Formula	Symmetry	Functional	Remark	Lowest zone-center optical phonon frequency (negative if imaginary) [1/cm]
Cs<sub>2</sub>SrPb<sub>2</sub>Se<sub>4</sub>	C2/m, no. 12	MACE-MPA-0 (machine-learned potential)	-	22.03
Ba<sub>2</sub>PtSi	Amm2, no. 38	PET-OMat-S (machine-learned potential)	-	33.15
Ta<sub>2</sub>AuAl	P4/mmm, no. 123	PBEsol	-	91.49
Fe<sub>2</sub>PtNi	R-3m, no. 166	MACE-MPA-0 (machine-learned potential)	-	64.11
Ta<sub>5</sub>Mn<sub>4</sub>Fe	P4/mmm, no. 123	r2SCAN	-	56.28
ScAgGe	P-6m2, no. 187	PET-OMAD-S (machine-learned potential)	-	93.81
CdHg<sub>4</sub>S<sub>5</sub>	Cm, no. 8	PET-MAD-S 1.6 (machine-learned potential)	-	19.70
CaCuAs	I4<sub>1</sub>md, no. 109	PBEsol	-	90.70
MgLa<sub>2</sub>Y	P4mm, no. 99	SevenNet-0 (machine-learned potential)	-	39.50
AgCuSn	I4/mmm	PBEsol	-	66.28
Ta<sub>2</sub>W<sub>3</sub>Mo<sub>4</sub>	P-3m1, no. 164	PBEsol	-	118.0
HfPd<sub>2</sub>Si<sub>2</sub>	I4/mmm, no. 139	PET-MAD-S 1.6 (machine-learned potential)	-	87.93
PdFeOTe	P4/nmm, no. 129	CHGNet 0.3.0 (machine-learned potential)	doubtful: it relaxed to a cell whose proportions differ from the given one's by over 8%	27.96
Rh<sub>6</sub>Zn<sub>5</sub>B	Immm, no. 71	PET-OMat-S (machine-learned potential)	-	-104.5
L12-ordered AgCu<sub>3</sub>	-	MACE-MPA-0 (machine-learned potential)	-	117.3
Y<sub>2</sub>FeCo<sub>3</sub>	P6<sub>3</sub>/mmc, no. 194	SevenNet-l3i5 (machine-learned potential)	-	45.54
SnZnTe<sub>2</sub>	P6<sub>3</sub>mc, no. 186	rVV10	-	13.83
Mn<sub>4</sub>Co<sub>3</sub>Ni	P4/mmm, no. 123	MACE-MPA-0 (machine-learned potential)	-	110.9
KICl<sub>2</sub>	P6<sub>3</sub>/mmc, no. 194	SevenNet-0 (machine-learned potential)	doubtful: it relaxed to a cell whose proportions differ from the given one's by over 8%	13.85
La<sub>2</sub>YSc	R3m, no. 160	PBEsol	-	40.46
Zr<sub>2</sub>N<sub>2</sub>O	I4/mmm, no. 139	SevenNet-l3i5+D3(BJ) (machine-learned potential)	-	146.1
Al<sub>2</sub>NP	Cm, no. 8	PBEsol	-	116.0
W<sub>6</sub>Ni<sub>7</sub>	R-3m, no. 166	EAM (force field)	-	68.25
PbSbO<sub>2</sub>I	P2<sub>1</sub>/m, no. 11	r2SCAN	-	42.60